DFT results

vacancy-ordered double perovskite Cs2PtBr6 (Fm-3m) by r2SCAN+rVV10 -> volumetric mass density 5.26 g cm⁻³, ΔE vs. competing phases -143 meV/atom, atomization energy per atom 3.08 eV atom⁻¹
hafnium nickel iridium silicide Hf6Ni8Ir8Si7 (Fm-3m) by DFT (r2SCAN) -> volumetric mass density 13.70 g cm⁻³, ΔE vs. competing phases -2 meV/atom, atomization energy per atom 6.57 eV atom⁻¹, D(EF) 0.31 per eV per atom
Sr5As3H (P6_3/mcm) by r2SCAN+rVV10 -> volumetric mass density 4.52 g cm⁻³, ΔE vs. competing phases -32 meV/atom, atomization energy per atom 3.64 eV atom⁻¹
hexagonal cesium nickel fluoride (P6_3/mmc) by r2SCAN+rVV10 -> volumetric mass density 4.89 g cm⁻³, ΔE vs. competing phases 15 meV/atom, atomization energy per atom 4.29 eV atom⁻¹